HSE06 ΔSCF on r²SCAN+rVV10 geometries predicts that a C atom (bonded to 2 H, C and N; one of 2 alike) of intact adsorbed SiMe3(NEt2) on dried amorphous SiO$_2$ surface with strained, exposed Si and a free OH density of 1.4 nm⁻² (coverage 0.69 per nm²) (remark: not checked against measurements; one small patch, and a learned potential made the glass; the surface is metastable, as it has a lower form) has a core-level C 1s binding-energy shift (relative to C bonded to 2 H, N and C in gaseous SiMe3(NEt2)) of 0.70 eV.